Calculated properties

According to r2SCAN meta-GGA, In3AlN2P2 (P3m1) has a density of states within about 0.4 eV of the Fermi level of 0.061 states/eV per atom. At the r2SCAN meta-GGA level, a neutral vacant Sr site in SrRh4Si3 (P4/mmm, #123) (cell size N_atoms = 32) shows a density of states within about 0.4 eV of the Fermi level of 0.347 states/eV per atom. According to DFT-LDA, the Co2Se3(0001) surface (R-3c, #167) (7.7-Å-thick slab) has a density of states within about 0.4 eV of the Fermi level of 0.612 states/eV per atom. At the r2SCAN+rVV10 level, NiAuTe4 (P2/m, #10) shows a density of states within about 0.4 eV of the Fermi level of 0.513 states/eV per atom. At the r2SCAN meta-GGA level, a Sc substitutional on Y in CaY2Pd (P4/mmm, #123) (on 1 of 16 sublattice sites) shows a density of states within about 0.4 eV of the Fermi level of 0.966 states/eV per atom. According to HSE06 hybrid DFT, Nb4W2C5 (C2) has a density of states within about 0.4 eV of the Fermi level of 0.322 states/eV per atom. At the WC level, Cr3C2 (Cmcm, #63) shows a density of states within about 0.4 eV of the Fermi level of 0.775 states/eV per atom. At the HISS level, TiMn3Ir2Al2 (P-4m2) shows a density of states within about 0.4 eV of the Fermi level of 0.239 states/eV per atom, a spin polarisation near the Fermi level of 50.58 % and a largest spin moment on one atom of 4.200 μB. At the HISS level, ZrPd6Bi (P4/mmm) shows a density of states within about 0.4 eV of the Fermi level of 0.318 states/eV per atom. At the HISS level, Li substituting for In in Nb3In (Pm-3n) (1 in 8) shows a density of states within about 0.4 eV of the Fermi level of 0.940 states/eV per atom. At the r2SCAN meta-GGA level, a neutral vacant Hf site in HfTi2C (Cmmm, #65) (cell size N_atoms = 36) shows a density of states within about 0.4 eV of the Fermi level of 0.840 states/eV per atom. At the DFT (PBEsol) level, Hf4Zr2C5 (R-3m) shows a density of states within about 0.4 eV of the Fermi level of 0.370 states/eV per atom. According to DFT (PBEsol), a neutral Zr vacancy in Zr2Ge3SiN8 (Imm2) (28-atom cell) has a density of states within about 0.4 eV of the Fermi level of 0.504 states/eV per atom. According to r2SCAN meta-GGA, Ba2Au5SbAs2 (P-4m2) (remark: doubtful) has a density of states within about 0.4 eV of the Fermi level of 0.285 states/eV per atom. At the DFT-LDA level, Rh2Co5 (R-3m, #166) shows a density of states within about 0.4 eV of the Fermi level of 1.454 states/eV per atom, a spin polarisation near the Fermi level of -21.01 % and a largest spin moment on one atom of 1.650 μB. According to PBEsol+SOC, Hf2Fe3Al (P63/mmc) has a density of states within about 0.4 eV of the Fermi level of 0.678 states/eV per atom, a largest spin moment on one atom of 1.410 μB and a largest orbital moment on one atom, in size of 0.045 μB. According to DFT (PBEsol), a Mo substitutional on Fe (next to 3 Fe, 3 Ga and 6 Mn) in Mn5Fe5Ga2 (C2/m, #12) (6.67% Mo-doped) (remark: doubtful) has a density of states within about 0.4 eV of the Fermi level of 0.969 states/eV per atom, a spin polarisation near the Fermi level of 6.62 %, a net spin moment of the cell of 22.57 μB and a largest spin moment on one atom of 1.846 μB. According to DFT (PBEsol), a neutral Pd-on-La antisite in La2Pd6B (P-3m1) (27-atom cell) has a density of states within about 0.4 eV of the Fermi level of 0.339 states/eV per atom. At the HSE06 hybrid DFT level, a Mn substitutional on Ag in SrAgO2 (P4/mmm, #123) (on 1 of 8 sublattice sites) (remark: doubtful: the cells may differ in a second way, such as a distortion that only some of them made, so their differences needn't come from the stated change) shows a density of states within about 0.4 eV of the Fermi level of 0.075 states/eV per atom. According to DFT (PBEsol), Y6NiSb2 (P-62m, #189) (remark: doubtful: the average over energy may be far from the value at the Fermi level itself, and can even change the other way) has a density of states within about 0.4 eV of the Fermi level of 1.216 states/eV per atom. According to vdW-DF2, a Ge substitutional on Ga in FeCo5Ga2 (I4/mmm, #139) (on 1 of 8 sublattice sites) has a density of states within about 0.4 eV of the Fermi level of 0.927 states/eV per atom, a spin polarisation near the Fermi level of -52.76 %, a net spin moment of the cell of 35.06 μB and a largest spin moment on one atom of 2.658 μB. At the r2SCAN meta-GGA level, a neutral Al-on-Ga antisite (site 2 of 6) in Ga3AlN3P (P3m1) (48-atom cell) shows a density of states within about 0.4 eV of the Fermi level of 0.042 states/eV per atom. According to r2SCAN+SOC, B33 HfPt (Cmcm, #63) has a density of states within about 0.4 eV of the Fermi level of 0.453 states/eV per atom. At the HISS level, a Ru substitutional on Co (site 4 of 7) in Co7Ni2Cu (P3m1, #156) (14.3% Ru-doped) shows a density of states within about 0.4 eV of the Fermi level of 0.338 states/eV per atom, a spin polarisation near the Fermi level of -29.64 %, a net spin moment of the cell of 15.1 μB and a largest spin moment on one atom of 2.271 μB. At the rMS-RPBEl level, a neutral Nb vacancy in Sr3HfNb2O9 (P4/mmm) (30-atom cell) shows a density of states within about 0.4 eV of the Fermi level of 0.422 states/eV per atom. According to HSE06 hybrid DFT, Mn substituting for Cu in Ca2Pt3Cu (R-3m) (1 in 4) has a density of states within about 0.4 eV of the Fermi level of 0.365 states/eV per atom, a spin polarisation near the Fermi level of 1.76 %, a net spin moment of the cell of 4.58 μB and a largest spin moment on one atom of 4.316 μB. At the vdW-DF3-opt2 level, neutral interstitial Sn in SnMoTe4 (P-6m2, #187) (cell size N_atoms = 24) shows a density of states within about 0.4 eV of the Fermi level of 0.382 states/eV per atom. According to r2SCAN+SOC, Mg2Pd9In (P4/mmm, #123) has a density of states within about 0.4 eV of the Fermi level of 0.789 states/eV per atom. At the r2SCAN+rVV10 level, a Nb substitutional on Mo in Mo2RhCo (P4/mmm, #123) (on 1 of 16 sublattice sites) shows a density of states within about 0.4 eV of the Fermi level of 0.656 states/eV per atom. According to r2SCAN meta-GGA, Ir2InO6 (P-31m, #162) has a density of states within about 0.4 eV of the Fermi level of 0.478 states/eV per atom, a spin polarisation near the Fermi level of -45.04 % and a largest spin moment on one atom of 0.743 μB. According to r2SCAN-L, a Mg substitutional on Al in Pt3Al (I4/mcm, #140) (25% Mg-doped) has a density of states within about 0.4 eV of the Fermi level of 0.656 states/eV per atom. At the vdW-DF3-opt1 level, BaIrAl2In2 (Pmc21, #26) shows a density of states within about 0.4 eV of the Fermi level of 0.321 states/eV per atom.